Crystal, Symmetry, Case, Theory, Remark, Surface energy [J/m²], measured
zinc-blende CdS, F-43m, "(110) surface, 14.5 Å film", PET-MAD-S 1.6 (machine-learned potential), -, 0.46, -
Ag2CuSn, P21/m, "(010) surface plane, 4.5 Å thick", LDA, doubtful: it includes the strain energy of another functional's geometry, 1.18, -
galena (PbS), Fm-3m, "(001) surface, 9.0 Å film", PBE, -, 0.23, -
WN, P63mc, "(10-10) surface plane, 5.1 Å thick", PBE, -, 1.03, -
alpha-cristobalite SiO2, -, "(001) surface plane, 7.1 Å thick", WC, doubtful: it includes the strain energy of another functional's geometry, 1.96, SiO2 (phase not stated): mean surface energy 0.287 J/m² (surface free energy in vacuo)
ScV2N2Br, P-6m2, "(11-20) surface plane, 7.8 Å thick", SevenNet-l3i5 (machine-learned potential), -, 0.31, -
Fe2CoNi, Pmmm, "(110) surface, 8.1 Å film", SevenNet-l3i5 (machine-learned potential), -, 1.86, -
CaAl2Ge2, P-3m1, "(11-20) surface plane, 4.2 Å thick", PET-MAD-S 1.6 (machine-learned potential), -, 0.94, -
Ba2PtH6, Cmce, "(110) surface plane, 5.4 Å thick", r2SCAN, doubtful: it includes the strain energy of another functional's geometry, 0.54, -
Sc3In2N5, C2/m, "(100) surface plane, 13.8 Å thick", PET-MAD-S 1.6 (machine-learned potential), -, 2.62, -
Zr2NbC2N, P-3m1, "(10-10) surface plane, 11.2 Å thick", AM05, doubtful: it includes the strain energy of another functional's geometry, 3.61, -
fluorite-type CoSi2, Fm-3m, "(111) surface, 18.6 Å film", PBEsol, doubtful: it includes the strain energy of another functional's geometry, 1.70, -
bcc Fe, Im-3m, "(001) surface plane, 9.9 Å thick", PBE, -, 2.50, Fe (Im-3m): mean surface energy 2 J/m²
YNbO4, P2/c, "(001) surface, 5.3 Å film", PBE, -, 0.74, -
AlN, F-43m, "(110) surface plane, 7.8 Å thick", PET-OMAD-S+D3(BJ) (machine-learned potential), -, 2.85, -
HfTiSi2, Pmc21, "(010) surface, 15.4 Å film", PBEsol, doubtful: it includes the strain energy of another functional's geometry, 2.63, -
beta-Sn3N4, P63/m, "(10-10) surface, 7.6 Å film", r2SCAN, doubtful: it includes the strain energy of another functional's geometry, 1.46, -
B1 CsBr, -, "(001) surface plane, 10.8 Å thick", revPBE+D3(BJ), doubtful: it includes the strain energy of another functional's geometry, 0.16, -
InGaPAs, R3m, "(11-20) surface plane, 8.3 Å thick", r2SCAN, doubtful: it includes the strain energy of another functional's geometry, 0.68, -
SrFe2As2, I4/mmm, "(101) surface plane, 7.5 Å thick", r2SCAN, doubtful: it includes the strain energy of another functional's geometry, 1.32, -
NbVO5, Cm, "(010) surface plane, 5.6 Å thick", SCAN, doubtful: it includes the strain energy of another functional's geometry, 0.56, -
tetragonal WSi2, I4/mmm, "(001) surface, 7.8 Å film", PBE, doubtful: it includes the strain energy of another functional's geometry, 2.46, -
IrPd3, P21/m, "(010) surface plane, 7.7 Å thick", MACE-MPA-0 (machine-learned potential), -, 1.91, -
Pb4SnS2Te3, R-3m, "(11-20) surface plane, 6.6 Å thick", MACE-MPA-0 (machine-learned potential), -, 0.35, -
L12 Pd3Sn, -, "(111) surface plane, 7.0 Å thick", PBE, -, 1.10, -
CsMn2P2, I4/mmm, "(101) surface plane, 7.3 Å thick", PBEsol, -, 0.96, -
TaRe, Cmmm, "(100) surface plane, 11.0 Å thick", PET-OMat-S (machine-learned potential), -, 3.33, -
Na3ClI2, P-3m1, "(11-20) surface plane, 4.4 Å thick", PBE, -, 0.15, -
B20 MnSi, -, "(001) surface plane, 6.8 Å thick", SevenNet-0 (machine-learned potential), -, 1.84, -
L12 Ni3Pd, Pm-3m, "(111) surface, 8.4 Å film", MEAM (force field), -, 1.50, -
TaAsP, C2/m, "(100) surface, 4.0 Å film", MACE-MPA-0+D3(BJ) (machine-learned potential), -, 1.48, -
MgCdZnO3, P3m1, "(11-20) surface plane, 5.0 Å thick", MACE-MPA-0+D3(BJ) (machine-learned potential), -, 1.20, -